Compound & System & Functional & Remark & ²⁹Si isotropic hyperfine coupling constant [MHz] & ²⁹Si anisotropic HFCC A$_{aniso}$ (A∥ = A$_{iso}$ + 2A_aniso) [MHz] \\
\hline
diamond cubic Si & defect pair of substitutional tellurium and the vacancy, charge -1, spin 1/2, about Cs symmetry, nucleus: Si with 4 Si at 2.36 Å, 4.01 Å from the atom with the most spin, mean of 2 alike & r2SCAN on HSE06 geometries & the isotropic part lacks core polarization & -13.3 & -2.42 \\